| crystal | case | theory | remark | Hf-177 isotropic HFCC [MHz] | ¹⁷⁷Hf anisotropic hyperfine parameter b (A∥ = a + 2b) [MHz] |
|---|---|---|---|---|---|
| monoclinic hafnium(IV) oxide | tungsten incorporated on the hafnium sublattice next to aluminum incorporated on the hafnium sublattice (W_{Hf}–Al_{Hf}), charge 0, spin 1/2, about C1 symmetry, nucleus: Hf with 7 O at 2.03 to 2.31 Å, 3.49 Å from the atom with the most spin | DD-PBE0 on HSE06 geometries | hardly checked against measurements for such a metal; the isotropic part lacks core polarization | 6.39 | -0.19 |